| formula | symmetry | case | experimental value | theory | theoretical band gap [eV] |
|---|---|---|---|---|---|
| Co₄Fe₃Si | Cmmm, no. 65 | - | - | r2SCAN | 0.00 |
| Au4NiGa | Cmmm | - | - | r2SCAN | 0.00 |
| La2GeBr2 | P-3m1 | +3.38% shear strain between [1-100] and [11-20] | - | HSE06+D3 | 0.61 |
| Ca2Ga2O5 | Ima2 | -1.2% uniaxial strain along [010] | - | r2SCAN | 2.97 |
| Hf4Ni4TlInSb2 | I-4 | - | - | r2SCAN | 0.42 |
| ScAgCr2O8 | I-4m2 | at 12 GPa | - | r2SCAN | 0.31 |
| OSn | Cmce, no. 64 | - | OSn (P4/nmm): band gap = 0.7 eV (indirect, approximate) | GLLB-SC | 2.64 |
| GaHf₂O₆Rb | P4/mmm, no. 123 | +4.5% isotropic strain within the (110) plane | - | HSE06@PBE | 3.03 |
| BrC₃N | P2₁/m, no. 11 | - | - | r2SCAN+D3(BJ) | 3.73 |
| IrN₂ | P2₁/c, no. 14 | uniaxially strained by -0.5% along [010] | - | HSE12s | 1.02 |
| TeSe3O8 | Pm | +1% uniaxial strain along [010] | - | DD-r2SCANH | 5.60 |
| At₂Cl₂Cs₂Sn | I4/mmm, no. 139 | - | - | HSE06 | 2.12 |
| Ca₈Co | Fm-3m, no. 225 | uniaxially strained by -1.5% along [110] | - | vdW-DF-C09 | 0.00 |
| C₆H₄F₈N₂O₆ | P-1, no. 2 | -0.8% isotropic strain within the (100) plane | - | HSE06+D3 | 6.33 |
| MoCu3RuNi3 | Cm | - | - | HSE06 | 0.00 |
| BrClO₂Tl₂ | Pmm2, no. 25 | - | - | QSGW | 2.60 |